MgV₄O₁₀ (No. 2); r2SCAN+U; nearest neighbours (V–O) 1.67 Å; nearest neighbours (Mg–O) 2.03 Å
Ba₂Ge₂Te₅ (No. 33); r2SCAN+rVV10; nearest neighbours (Ge–Ge) 2.47 Å; nearest neighbours (Ge–Te) 2.58 Å; nearest neighbours (Ba–Te) 3.50 Å
La₂BC (No. 12); r2SCAN+rVV10; nearest neighbours (B–C) 1.51 Å; nearest neighbours (La–C) 2.48 Å
CdS2O6F2 (P-3); r2SCAN+rVV10; nearest neighbours (S–O) 1.45 Å; nearest neighbours (S–F) 1.56 Å; nearest neighbours (Cd–O) 2.27 Å
ordered CaBr₁.₅Cl₀.₅ (No. 12); r2SCAN+rVV10; nearest neighbours (Ca–Cl) 2.75 Å; nearest neighbours (Ca–Br) 2.87 Å
PuBr₂F (No. 194); r2SCAN+rVV10; nearest neighbours (Pu–F) 2.37 Å; nearest neighbours (Pu–Br) 3.07 Å
NiCoTe₄ (No. 10); r2SCAN+rVV10; nearest neighbours (Co–Te) 2.52 Å; nearest neighbours (Ni–Te) 2.55 Å
Sc₂HfAlC (No. 123); DFT-r2SCAN; nearest neighbours (Sc–C) 2.23 Å; nearest neighbours (Hf–C) 2.24 Å; nearest neighbours (Hf–Al) 3.16 Å